Calculated properties

PBEsol ΔSCF on r2SCAN+rVV10 geometries gives a surface Co atom (bonded to H and 9 Co; level with the adsorbate-free surface's top heavy atom; one of 2 alike) beside reacted SiH4 (split into SiH3 (on Co) and H (on Co)) on clean (0001) surface of cobalt (surface coverage 1.19 nm⁻²) (remark: its lab check passed, but had no case like this; its calibration, in a metal, may not carry over; other products may be lower; about the mean of a spin-split line) a core-level Co 2p3/2 binding energy (from the Fermi level, calibrated to one measured line) of 778.19 eV.

PBEsol ΔSCF on r2SCAN+rVV10 geometries gives a surface Co atom (bonded to 7 Si, and to Si of the adsorbate; 0.4 Å below the adsorbate-free surface's top heavy atom) beside reacted SiH3(NiPr2) (split into C6H16NSi (on Co and Si) and H (on Co and Si)) on Si-terminated bare CoSi2(111) surface (outermost trilayer Si-Co-Si) (surface coverage 0.91 nm⁻²) (remark: its lab check passed, but had no case like this; its calibration, in a metal, may not carry over; other products may be lower) a core-level Co 2p3/2 binding energy (from the Fermi level, calibrated to one measured line) of 778.69 eV.